Simulation summary

Within LAK, a substitutional Ta impurity at the Y site in Sn<sub>3</sub>RuY [I4mm] (1 in every 5 substituted) (remark: doubtful: it includes the strain energy of another functional's geometry) is found to have an energy of substitution of 4.19 eV.
Within HSE06, Ge substituting for O in 2H-ScCuO2 [P63/mmc] (1 in 16) (remark: doubtful: it includes the strain energy of another functional's geometry) is found to have an energy of substitution of 7.89 eV.